[HSE06 with r2SCAN's spin-orbit shift] vertical SrFI/SiH heterostructure of monolayers: calculated lower sheet's gap = 2.91 eV, calculated upper sheet's gap = 5.42 eV
[HSE06 with r2SCAN's spin-orbit shift] vertical SnO/W₀.₂₅Mo₀.₇₅Se₂ heterostructure of monolayers: calculated lower sheet's gap = 1.78 eV, calculated upper sheet's gap = 3.96 eV
[HSE06 with r2SCAN's spin-orbit shift] MgBr2 on MoTeSe: calculated lower sheet's gap = 1.59 eV, calculated upper sheet's gap = 5.90 eV
[HSE06 with r2SCAN's spin-orbit shift] vertical LaOCl/InSe heterostructure of monolayers: calculated lower sheet's gap = 2.39 eV, calculated upper sheet's gap = 5.90 eV